We ran r²SCAN+U on rutile CrO2 [P42/mnm] and found that its theoretical density is 4.90 g/cm^3, its energy relative to competing phases is -26 meV/atom and its density of states at the Fermi energy is 0.14 per eV per atom. As measured, CrO2 (P42/mnm) has a density of 4.89 g/cm³ (rutile, X-ray density).